With r²SCAN+rVV10 on rev-vdW-DF2 geometries, we obtain for an ordered monolayer of the thiol C12H10S (R-SH → RS* + ½ H2, R = biphenyl-4-yl) on clean Cu(100) (grafting density 3.94 molecules/nm², 2 per simulation cell) (remark: not checked against measurements) a work function of the uncoated surface of 4.67 eV.
With optB88-vdW on rev-vdW-DF2 geometries, we obtain for an ordered monolayer of the thiol C6H6S (R-SH → RS* + ½ H2, R = phenyl) on clean W(110) (grafting density 4.72 molecules/nm², 2 per simulation cell) (remark: not checked against measurements; noisy by about 0.05 eV) a work function of the uncoated surface of 5.06 eV.
Calculations on an ordered monolayer of the thiol C11H24OS (R-SH → RS* + ½ H2, R = 11-hydroxyundecyl) on bare Ru(0001) (4.54 molecules per nm², 2 per cell) with optB88-vdW on rev-vdW-DF2 geometries (remark: not checked against measurements; noisy by about 0.05 eV) yield a work function of the uncoated surface of 5.32 eV.
Calculations on an ordered monolayer of the phosphonic acid C8H19O3P (R-PO(OH)2 → RPO3H* + ½ H2, R = octyl) on clean Ta(110) (grafting density 4.35 molecules/nm², 1 per simulation cell) with optB88-vdW on rev-vdW-DF2 geometries (remark: not checked against measurements; noisy by about 0.05 eV) yield a work function of the uncoated surface of 4.99 eV.